Calculated properties

compound	space group	method	E_f [eV atom⁻¹]
NiZn5Se8	No. 216	DFT (PBEsol)	-0.2
KRbLa2O4	P-6m2	DFT (PBEsol)	-2.7